{"formula": "amorphous 1:1:2 indium-gallium-zinc oxide", "case": "In atom (bonded to 5 O; 3.61 Å from the defect) at interstitial H (charge +1; as a hydroxyl; nearest metals Zn at 2.2 Å, Zn at 2.5 Å, Zn at 2.5 Å, In at 2.7 Å and Zn at 3.1 Å)", "xc": "r²SCAN", "remark": "such values missed their lab check, which had only other elements; a learned potential made the glass", "¹¹⁵In NQCC (C_Q) [MHz]": 162, "EFG asymmetry parameter η": 0.75}
{"formula": "scandium monosilicide (ScSi)", "sg": "Cmcm, orthorhombic", "case": "N interstitial", "xc": "PBEsol + defect scattering theory", "remark": "not checked against measurements", "Tr(Δρ_0)/(3c) (c → 0) [μΩ cm per at.%]": 30.9}
{"formula": "monoclinic hafnium oxide", "case": "H-F pair (H_i–F_O), charge-state-specific ground-state geometry", "xc": "r²SCAN", "remark": "the pair may not be bound; not checked against measurements", "defect relaxation volume in charge state +2 at E_F = E_VBM [Å³]": -0.1, "relaxation volume ΔV_rel of the +2 charge state, Fermi energy at the conduction band edge [Å³]": 1.6, "slope of defect formation energy vs. (001) biaxial tensile strain, charge state +2, Fermi level at VBM [meV/%]": -34, "slope of defect formation energy vs. tensile strain, uniaxial stress along [100], charge +2, Fermi level at the valence band edge [meV/%]": 53}
{"formula": "LuRhGe", "sg": "Pnma, orthorhombic", "case": "r2SCAN-optimized geometry with lattice parameters b < a < c", "xc": "r²SCAN+SOC", "ballistic-limit conductance per cross-sectional area, current crossing the (111) plane [×10¹⁵ S/m²]": 0.336}
{"formula": "monolayer MoS2, after adsorbing 5.7 H per nm²", "case": "1.40 nm² cell", "xc": "r²SCAN+rVV10", "remark": "from a provisional projection; this coverage is unstable against its neighbours, or a lower structure was missed", "H-Mo ICOHP (avg.), added H attached to 3 Mo [eV]": -1.82, "mean H-Mo bond order (ICOBI) for added H bonded to 3 Mo": 0.26}
{"formula": "Mg and Ti co-doped wurtzite Al0.67Sc0.33N (4.17% and 4.17% of cation sites, respectively)", "case": "zero pressure, one Al28Sc16Ti2Mg2N48 SQS", "xc": "r²SCAN", "remark": "not checked against measurements", "a lattice parameter [Å]": 3.287, "c lattice parameter [Å]": 5.008}
{"formula": "CuAu-I ordered InGaAs2", "case": "vacancy-P pair (V_As–P_As), atomically ordered alloy, minimum-energy site along the migration pathway", "xc": "HSE", "remark": "a rival form or path lies close; not checked against measurements", "lowest eigenvalue of the elastic dipole tensor in charge state +1, with the Fermi level at the VBM (positive for lattice expansion) [eV]": -12.4, "elastic dipole P_mid (intermediate eigenvalue, positive for outward expansion of the crystal), charge +1, E_F = VBM [eV]": -6.0, "largest principal value of the elastic dipole tensor in charge state +1 with the Fermi level at the VBM (positive for lattice expansion) [eV]": 2.2}
{"formula": "TiN(001)/a-HfO2/TiN(001) stack", "case": "O atom (bonded to 3 Hf at 2.12 to 2.42 Å and 1 Ti at 2.14 Å; 2.5 Å from the defect's centre; 2.2 Å into the amorphous HfO2 from the electrode's outer plane) at an O vacancy (4.3 Å into the amorphous HfO2 from the electrode's outer plane) in a stack", "xc": "PBEsol ΔSCF on r²SCAN geometries", "remark": "atoms' shifts narrowly missed their lab check; one small model of the interface; the stack has a lower, rebuilt form; the oxide's binding energies are probably too high", "Fermi-level-referenced O 1s binding energy (calibrated with one measured line) [eV]": 531.03}
{"formula": "Sc–O bond cleavage in Sc(OH)2(H2O)-OSc(OH)2(H2O) (a cluster model of Sc2O3) by HF together with H3O⁺ in aqueous solution", "case": "explicit solvation by 3 extra waters, 1 molar etchant in preassociated form, bond from metal to entering group formed first", "xc": "ωB97M-V/SMD//B3LYP-D4", "remark": "this method missed its lab check; includes the metal's uptake of water; the metal may hold too few waters; forms with a further bridge, which can be much lower, were left out", "ΔE_elec of the reactant complex vs. separated reactants [kJ/mol]": -255.0, "relative electronic energy of TS1 (Sc–F bond forming, separated reactants = 0) [kJ/mol]": -214.4, "INT electronic energy vs. separated reactants (non-water ligand added to metal, target bond unbroken) [kJ/mol]": -286.1, "electronic energy ΔE of the second TS (rupture of the Sc–O bond) measured from the separated reactants [kJ/mol]": -231.7, "electronic energy of the post-reaction complex with respect to the separated reactants [kJ/mol]": -241.6}
{"formula": "diffusion of the pair of substitutional Ge and a vacancy on Si sites along the Σ19 (331)[1-10] symmetric tilt grain boundary in diamond-cubic Si", "case": "net charge 0 e", "xc": "GGA-PBEsol", "remark": "not checked against measurements; not relaxed in its magnetic state", "ΔE_m ([1-10]) [eV]": 1.19, "ΔE_m ([11-6]) [eV]": 1.65, "migration barrier along the easiest direction, referenced to bulk [eV]": 0.84, "migration barrier in the easiest direction minus the bulk's, plus the segregation energy [eV]": -0.07}
{"formula": "slab model of the tetragonal Hf0.5Zr0.5O2 (001) surface (P42/nmc, free-standing, 6 cation layers)", "case": "indices based on a 3.6 × 3.6 × 5.2 Å unit cell, alternating Hf/Zr layers, 2 substitution(s) of 2 F for one O per 26 Å² on each side", "xc": "PBEsol on r²SCAN+rVV10 geometries", "remark": "not checked against measurements; the film left that phase as it relaxed, and what it became depends on the search", "excess energy normalised to surface area, averaged over both sides, taking the crystal and free HF and H2O at 0 K as zero [J/m²]": -1.189, "excess energy over the bulk monoclinic (P21/c) polymorph and free HF and H2O molecules at 0 K [meV per cation]": -210.3, "E_sub per substitution of 2 F for one O on the pristine slab, using HF and producing H2O (negative when energetically favoured) [eV]": -2.067, "absolute vacuum-level difference between the two surfaces [eV]": 0.01}
{"formula": "3C-silicon carbide", "sg": "F-43m, cubic", "case": "Co incorporated on the Si sublattice, charge-state-specific ground-state geometry", "xc": "DD-r²SCAN", "remark": "not checked against measurements", "(0/1+) defect level above the top of the valence band [eV]": 1.12, "linear pressure coefficient of ε(+1/0) − E_VBM [meV/GPa]": 13, "pressure coefficient of the (+1/0) transition level relative to the conduction band, as depth below the CBM [meV/GPa]": -15}
{"formula": "cadmium telluride (CdTe)", "sg": "F-43m, cubic", "case": "under uniaxial tension along [110], all other stress components relaxed", "xc": "r²SCAN", "remark": "this method missed its lab check", "ideal tensile strength (first maximum of the true stress) [GPa]": 4.93, "ideal strength to Young's modulus ratio": 0.123}
{"formula": "gaseous W(iPr)F5", "case": "name: pentafluoro(isopropyl)tungsten", "xc": "ωB97M-V//ωB97X-D3(BJ)", "weight of C-centered 2p orbitals in the vertical-ionization hole orbital [%]": 45, "weight of W-centered 5d orbitals in the vertical-ionization hole orbital [%]": 20, "weight of H-centered 1s orbitals in the vertical-ionization hole orbital [%]": 15, "weight of F-centered 2p orbitals in the vertical-ionization hole orbital [%]": 14, "rms radius of the orbital vacated by ionization without geometry relaxation [Å]": 1.9}
{"formula": "neutral Li atom interacting with a neutral Au atom in vacuum", "case": "ΔE = E_pair − ΣE_atom, lowest electronic state identified", "xc": "scalar-relativistic LDA", "remark": "not checked against measurements", "E_int at R = 0.4 Å [eV]": 743.4, "E_int at R = 0.45 Å [eV]": 532.6, "E_int at R = 0.5 Å [eV]": 389.4, "E_int at R = 0.6 Å [eV]": 219.5, "E_int at R = 0.7 Å [eV]": 130.2, "E_int at R = 0.8 Å [eV]": 79.36}
{"formula": "O atom in an interstitial site of the asymmetric 86° (8 -9 1 5)/(4 -3 -1 -15) GB in hcp Ru", "case": "ML-potential energy ranking 74 of 143 (1 = lowest energy), solute loading 0.97 atoms per nm²", "xc": "LAK + Landauer transport", "remark": "the same calculation in r2SCAN missed its lab check on pure metals' clean boundaries", "additional specific resistance due to the solute [fΩ m²]": 0.033, "specific resistance [fΩ m²]": 0.855, "mean reflection coefficient for electrons arriving from the (8 -9 1 5) grain [%]": 55.5, "mean reflection coefficient for electrons arriving from the (4 -3 -1 -15) grain [%]": 61.4, "Landauer conductance per unit area [×10¹⁵ S/m²]": 0.6832}
{"formula": "native oxide of tungsten, modeled as amorphous WO3 with 4.1 OH per nm²", "case": "bis(acetylacetonato)dicarbonylruthenium adsorbed, supercell area of 1.46 nm²", "xc": "HSE06-D3(BJ)//r²SCAN+rVV10", "remark": "not checked against measurements; one patch of a glass that a learned potential made", "energy of molecular adsorption, with negative values meaning bound [eV]": -1.25}
{"formula": "indium antimonide (InSb)", "case": "Ru interstitial, chemical potentials referenced to the elemental phases", "xc": "HSE", "remark": "an unsure finite-size correction; a lower state may be missing; the guest may have taken a host atom's site; a hybrid suits this metal reservoir poorly; not checked against measurements", "formation energy for E_F in the middle of the band gap [eV]": 2.34, "ground-state defect charge for E_F − E_V = E_g/2 [e]": 1, "formation energy (charge +1, Fermi level at VBM) [eV]": 2.16, "formation energy (charge 0, Fermi level at VBM) [eV]": 2.39}
{"formula": "alpha-quartz silica", "sg": "P3221, trigonal", "case": "O-S pair (O_i–S_O), charge +1, C1 symmetry, atom: the defect's O, with 1 S and 1 Si as neighbours", "xc": "r²SCAN", "highest single-atom vibrational wavenumber with all other atoms frozen [1/cm]": 887, "second-highest vibrational wavenumber from the single-atom partial Hessian (all other atoms frozen) [1/cm]": 529, "Einstein wavenumber along the softest principal axis (all other atoms fixed) [1/cm]": 234}
{"formula": "F dopant at the O site of amorphous In-Zn-O with cation ratio In:Zn = 5:1", "case": "average over sites", "xc": "DD-PBE0", "remark": "a learned potential made the glass; not checked against measurements; some sites trap no further electrons; some of its traps are shallow in r2SCAN, and may ionise in a larger cell", "(1−/1+) defect level below the bottom of the conduction band [eV]": -0.92}
{"formula": "cubic indium oxide", "case": "C incorporated on the O sublattice, C1-symmetric defect with net charge +2", "xc": "r²SCAN", "average distance between the defect C atom and 2 neighboring O atoms [Å]": 1.286, "net integrated spin magnetization [μB]": 0}
{"formula": "pristine iridium (111) substrate", "case": "Zr atom (bonded to 3 N and 5 C) of intact adsorbed ZrCp(NMe2)3, areal coverage of 0.98 per square nanometer", "xc": "r²SCAN+rVV10", "remark": "at best metastable, as a reacted form is lower", "Zr-N bond distance [Å]": 2.19, "d_min(Zr–C) [Å]": 2.65, "longest Zr–C bond length [Å]": 2.71, "vertical distance above the highest heavy atom of the adsorbate-free surface [Å]": 2.8}
{"formula": "P42/nmc-phase ZrO2 whose cation sites are 6.25% Y and whose O sites are 1.56% vacant, the vacancies compensating the dopant", "case": "coherent with the (001) plane of the polar phase at +2% biaxial strain, in its own most stable orientation, one SQS supercell (Zr30Y2O63)", "xc": "r²SCAN+rVV10", "remark": "the tetragonal cell is distorted, and is tetragonal only on average", "cell volume normalised by the number of cation sites [Å³]": 35.46, "in-plane film stress, averaged over the two in-plane directions (tensile > 0) [GPa]": 4.4}
{"formula": "atomic boron incorporated interstitially just below the Si-terminated (111) facet of C54 TiSi2", "case": "axes a < b < c, 1.5 B atoms/nm², most stable site up to 2.15 Å deep", "xc": "RPBE on rescaled rev-vdW-DF2 geometries", "remark": "the same calculation in rev-vdW-DF2 missed its lab check on pure metals; the clean surface is partly reconstructed", "E_abs = E(host + B) − E(host) − [E(BH3, gas) − 3/2 E(H2, gas)] [eV]": -0.30, "energy difference ΔE with respect to B at the surface adsorption site [eV]": 0.19}